- low-cristobalite SiO2(101) with 4.9 single silanol groups per square nanometre, reaction O-AlEt2* + O3 → O-AlEt(OOOEt)* (oxidant's insertion; following O-H* + AlEt3 → O-AlEt2* + C2H6; the grafted Al is bonded to one O and one OH of the surface), 1.63 nm² slab cell: r²SCAN+rVV10 (remark: not checked against measurements; an electron probably moves on adsorption; the surface has already gained unpaired spins) E_ads of the unreacted molecule (negative = bound) -1.60 eV
- otherwise H-covered Si(110), reaction SiH3Cl(g) → SiH3* + Cl* (dissociative adsorption) at two top atoms that face each other across a trough (bare Si and bare Si), 1.25 nm² cell: rev-vdW-DF2//r²SCAN+rVV10 (remark: not checked against measurements) E_ads of the unreacted molecule (negative = bound) -0.25 eV, reaction energy relative to the separated reactants -2.35 eV
- Ge(110), with one F on each top Ge atom, etch step (*Ge)(*GeF)GeF2 + HF(g) → (*GeF)GeF3 + *GeH (HF breaking the Ge-Ge back bond; once the site has reacted with 1 F2), 1.36 nm² cell: r²SCAN+rVV10 (remark: not checked against measurements) adsorption energy ΔE_ads of the unreacted species (more negative = more strongly bound) -0.47 eV, reaction energy from separated reactants to product -0.41 eV, reaction energy E_rxn of product formation at the best site located, referenced to infinitely separated reactants -0.60 eV